beta-trisilicon tetranitride (#176), C_Si-V_N complex, charge -2, spin 1/2, on the N site with 3 Si at a mean 1.74 Å, about C1 symmetry, nucleus: N with 1 C at 1.47 Å and 2 Si at 1.74 to 1.76 Å, 1.47 Å from the atom with the most spin / r²SCAN on HSE06 geometries / CQ(¹⁴N) -3.15 MHz / spin-up minus spin-down electron count in the atom's Voronoi cell 0.054 electrons